Computed values

Crystal  Space group  Method  Distance to the next valence band [eV]
NaYSiS4  No. 4  r2SCAN meta-GGA  0.04
Li4RhNbO6  No. 5  r2SCAN meta-GGA  0.12
MgCdTeSe  Cc  r²SCAN+rVV10  0.05
C9H13N5O3  No. 2  r²SCAN+rVV10  0.02
C10H13NOS  P-1  r²SCAN+rVV10  0.22
Ba3Bi2  No. 122  r²SCAN+rVV10  0.00
YMg2PaS6  No. 146  r2SCAN meta-GGA  0.01
Rb2PbO2  No. 2  r²SCAN+rVV10  0.09
Tl4Ta2S11  No. 2  r²SCAN+rVV10  0.04
C6H6AsBrO3  No. 14  r²SCAN+rVV10  0.00
C13H10O4S2  No. 11  r²SCAN+rVV10  0.39
Rb2Sb4S7  No. 2  r²SCAN+rVV10  0.00
SbP3O9  C2221  r2SCAN meta-GGA  0.00
C14H14CdN4S2  No. 14  r²SCAN+rVV10  0.00
Cs2In6Ge3Te14  No. 164  r²SCAN+rVV10  0.46
Na2BaSnS4  I-42m  r²SCAN+rVV10  0.17